DFT results

According to PBE0-D3(BJ)//ωB97X-D3(BJ), the gas-phase reaction Hf(CH3CH2NCH3)4 + SiH3OH → Hf(CH3CH2NCH3)3(OSiH3) + CH3CH2NHCH3 (second reactant: a molecular model of a lone silanol, in its smallest model; surface modeled: silica) (remark: not checked against measurements) has a ΔH_rxn at 298 K of -102.1 kJ mol⁻¹. According to ωB97M-V//ωB97X-D3(BJ), the gas-phase ligand-exchange reaction MoO₂Br₂ + SiH(CH₃)₃ → MoH(O)₂Br + SiBr(CH₃)₃ (remark: not checked against measurements) has a ΔH_rxn at 298 K of 13.4 kJ mol⁻¹, a molar Gibbs energy change on reaction at 100 °C and a pressure of 1 bar of 9.9 kJ mol⁻¹, a molar Gibbs energy change on reaction at 200 °C and a pressure of 1 bar of 8.6 kJ mol⁻¹, a molar Gibbs energy change on reaction at 300 °C and a pressure of 1 bar of 7.3 kJ mol⁻¹ and a molar Gibbs energy change on reaction at 400 °C and a pressure of 1 bar of 6.0 kJ mol⁻¹. At the ωB97M-V//PBE0-D3(BJ) level, the gas-phase reaction Rh(cod)Cp → Rh(cyclo[CH2CH2CHCHCH2CHCHCH])Cp + H (cod: 1,5-cyclooctadiene) (remark: not checked against measurements) shows an enthalpy of reaction at 298 K of 372.2 kJ mol⁻¹. According to r2SCAN-D4//PBE0-D3(BJ), the gas-phase reaction RhF6 → RhF5 + F (remark: not checked against measurements) has an enthalpy of reaction at 298 K of 269.2 kJ mol⁻¹. At the ωB97M-V//PBE0-D3(BJ) level, the gas-phase reaction Mo(PhMe)2 → Mo(PhMe) + PhMe (remark: not checked against measurements; unsure, as CCSD(T) disagrees) shows an enthalpy of reaction at 298 K of 339.7 kJ mol⁻¹. At the PBE0-D3(BJ) level, the gas-phase reaction cyclo[C(CH(CH3)2)CH2CH2C(CH3)CHCH] → cyclo[C(CH(CH3)2)CHCH2C(CH2)CHCH] + H2 (remark: not checked against measurements) shows an enthalpy of reaction at 298 K of 130.2 kJ mol⁻¹ and a reaction entropy at 298 K and 1 bar of 123 J/(mol K). According to r2SCAN-D4//PBE0-D3(BJ), the gas-phase reaction BH2N(CH3)2 → BH2N(CH2)(CH3) + H (remark: not checked against measurements) has an enthalpy of reaction at 298 K of 369.0 kJ mol⁻¹. At the ωB97M-V//ωB97X-D3(BJ) level, the oxidative addition reaction W(CO)₅ + Si₂H₆ → W(SiH₃)₂(CO)₅ in the gas phase (remark: this method missed its lab check on transition metals' reaction enthalpies; the bond is only partly broken in the product) shows a ΔH_rxn at 298 K of -101.9 kJ mol⁻¹, a molar Gibbs energy change on reaction at 100 °C and a pressure of 1 bar of -37.3 kJ mol⁻¹, a molar Gibbs energy change on reaction at 200 °C and a pressure of 1 bar of -19.9 kJ mol⁻¹, a molar Gibbs energy change on reaction at 300 °C and a pressure of 1 bar of -2.7 kJ mol⁻¹ and a molar Gibbs energy change on reaction at 400 °C and a pressure of 1 bar of 14.4 kJ mol⁻¹. According to CCSD(T)//PBE0-D3(BJ), the gas-phase reaction Ti(C5Me5)(OMe)3 + SiH4 → Ti(C5Me5)H(OMe)2 + SiH3(OMe) (remark: not checked against measurements) has an enthalpy of reaction at 298 K of 44.1 kJ mol⁻¹. According to CCSD(T)//PBE0-D3(BJ), the gas-phase reaction Zr(NMe2)3(StBu) → Zr(NMe2)3(SH) + Me2C=CH2 (remark: not checked against measurements) has an enthalpy of reaction at 298 K of 66.1 kJ mol⁻¹. At the ωB97M(2)//PBE0-D3(BJ) level, the gas-phase reaction Al(Me-amd)(C2H5)2 → Al(Me-amd) + CH3CH2CH2CH3 (Me-amd: N,N'-dimethylacetamidinate) (remark: not checked against measurements) shows an enthalpy of reaction at 298 K of 143.5 kJ mol⁻¹. At the PW6B95-D3(BJ)//ωB97X-D3(BJ) level, vapor-phase SiCl₂ insertion into a bond of MoCl₅ producing Mo(SiCl₃)Cl₄ (remark: the same calculation in ωB97M-V missed its lab check on transition metals' reaction enthalpies) shows a ΔH_rxn at 298 K of -189.1 kJ mol⁻¹.